Calculated properties

With the study of a defect (r2SCAN, against HSE06's band edges), we obtain for an interstitial nickel atom in Bi2 Ca1 O6 [P3̄1m, No. 162] a formation energy of the defect with the Fermi level at mid-gap, under growth conditions that favour it of -0.59 eV and a midgap interstitial formation energy E_form relative to the elemental phase of -3.36 eV.

Calculations on an interstitial silver atom in 1T-titanium disulfide with the study of a defect (r2SCAN+rVV10, against HSE06's band edges) yield a formation energy of the defect with the Fermi level at mid-gap, under growth conditions that favour it of 0.04 eV and a midgap interstitial formation energy E_form relative to the elemental phase of 0.04 eV.

Calculations on an iron-for-vanadium substitution in α-zinc pyrovanadate with the study of a defect (r2SCAN, against HSE06's band edges) yield a formation energy of the defect with the Fermi level at mid-gap, under growth conditions that favour it of 2.27 eV.

With the study of a defect (r2SCAN, against HSE06's band edges, with one trapped carrier's self-interaction removed), we obtain for an interstitial hydrogen atom in Cu2 Nb8 O21 [C2/m, No. 12] a formation energy of the defect with the Fermi level at mid-gap, under growth conditions that favour it of 0.86 eV.

With the study of a defect (r2SCAN, against HSE06's band edges), we obtain for a silver-for-yttrium substitution in Bi1 O6 Y3 [R3̄, No. 148] a formation energy of the defect with the Fermi level at mid-gap, under growth conditions that favour it of -1.15 eV.

With the study of a defect (r2SCAN, against HSE06's band edges, with one trapped carrier's self-interaction removed), we obtain for B on Si's site in TiSiO4 [F-43m] a formation energy of the defect with the Fermi level at mid-gap, under growth conditions that favour it of 0.84 eV.

With the study of a defect (r2SCAN+rVV10, against HSE06's band edges), we obtain for an antimony-for-tellurium substitution in ordered GeTe₀.₂₅Se₀.₇₅ [Pmn2₁, No. 31] a formation energy of the defect with the Fermi level at mid-gap, under growth conditions that favour it of 0.47 eV and a mid-gap defect formation energy minimised over sites and allowed chemical potentials of 0.47 eV.

Calculations on a germanium-for-bismuth substitution in bismuth selenite (Bi₂(SeO₃)₃) [P2₁/c, No. 14] with the study of a defect (r2SCAN, against HSE06's band edges) yield a formation energy of the defect with the Fermi level at mid-gap, under growth conditions that favour it of 2.18 eV.

Calculations on a gallium-for-tin substitution in O5 Sn2 Zn1 [Cmcm, No. 63] with the study of a defect (r2SCAN, against HSE06's band edges, with one trapped carrier's self-interaction removed) yield a formation energy of the defect with the Fermi level at mid-gap, under growth conditions that favour it of 1.20 eV.

With the study of a defect (r2SCAN+rVV10, against HSE06's band edges), we obtain for an iodine-for-selenium substitution in S1 Se1 Si1 [P2₁/c, No. 14] a formation energy of the defect with the Fermi level at mid-gap, under growth conditions that favour it of 1.83 eV.

With the study of a defect (r2SCAN, against HSE06's band edges), we obtain for an antimony-for-silicon substitution in ordered Mg₀.₅Zn₀.₅SiAs₂ [I4̄, No. 82] a formation energy of the defect with the Fermi level at mid-gap, under growth conditions that favour it of 0.91 eV and a mid-gap defect formation energy minimised over sites and allowed chemical potentials of 0.91 eV.

With the study of a defect (r2SCAN, against HSE06's band edges), we obtain for an oxygen vacancy in Ga1 La3 O6 [Cmc2₁, No. 36] a formation energy of the defect with the Fermi level at mid-gap, under growth conditions that favour it of 0.53 eV.

With the study of a defect (r2SCAN, against HSE06's band edges, with one trapped carrier's self-interaction removed), we obtain for a magnesium-for-aluminum substitution in ordered In₀.₅Al₀.₅N [Pmc2₁, No. 26] a formation energy of the defect with the Fermi level at mid-gap, under growth conditions that favour it of 0.97 eV.

Calculations on an iron-for-silicon substitution in ordered BeSiAs₁.₅P₀.₅ [C2, No. 5] with the study of a defect (r2SCAN, against HSE06's band edges) yield a formation energy of the defect with the Fermi level at mid-gap, under growth conditions that favour it of 1.54 eV.

With the study of a defect (r2SCAN, against HSE06's band edges), we obtain for an interstitial copper atom in As1 Mg1 P1 Si1 [I2₁2₁2₁, No. 24] a formation energy of the defect with the Fermi level at mid-gap, under growth conditions that favour it of 1.12 eV and a midgap interstitial formation energy E_form relative to the elemental phase of 0.92 eV.

Calculations on a cobalt-for-antimony substitution in Bi1 Sb7 Te12 [C2/m, No. 12] with the study of a defect (r2SCAN+rVV10, against HSE06's band edges) yield a formation energy of the defect with the Fermi level at mid-gap, under growth conditions that favour it of 0.75 eV.